First-principles data

## anatase titanium dioxide [I4₁/amd], Co_Ti, net spin moment: 1 μB for charge 0, 2 μB for charge -1, metastable defect configuration for charge -1
HSE06 results
remark: the same atoms are lower as another defect; a lower electronic state was found
generalised configuration coordinate offset ΔQ between the 0 and -1 charge states: 1.64 amu^½ Å
maximum atomic displacement between charge states 0 and -1: 0.16 Å

## α-AlF₃(011̄2) + 1 AlF₃, ligand transfer F* + B(CH3)3 → CH3* + BF(CH3)2, which hands CH3 to the added Al atom (originally bonded to 5 F), 1.92 nm² supercell
r²SCAN+rVV10 results
remark: not checked against measurements
adsorption energy of the reactant in the initial state, negative when bound: -0.73 eV
ΔE from separated reactants to adsorbed products, prior to desorption: -0.04 eV
energy of the separated products relative to the separated reactants, in the most stable surface configuration found: 0.22 eV

## clean InP(110) surface, C atom (in C2H5Zn; bonded to 2 H, C and Zn) of the adsorbed product of the step ZnEt2 → ZnEt* + Et*, areal coverage of 0.68 per square nanometer
PBEsol ΔSCF on r²SCAN+rVV10 geometries results
remark: not checked against measurements; the product may have lower forms
C 1s binding energy shift referenced to C bonded to 2 H, C and Zn in gaseous diethylzinc: -0.71 eV

## the reaction Rh(CH2CHCHCH2)(Cp)* + O* → Rh(CH2CHCHCH)(Cp)* + OH* on Rh(111)
harmonic transition-state theory on optB88-vdW//rev-vdW-DF2 results
remark: the same calculation in rev-vdW-DF2 missed its lab check on barriers; an adsorbate's ring lies on the surface, and has nearly left its metal
200 °C forward rate constant per site at unit coverages, log10(k/s⁻¹): -2.1
300 °C forward rate constant per site at unit coverages, log10(k/s⁻¹): 0.5
400 °C forward rate constant per site at unit coverages, log10(k/s⁻¹): 2.3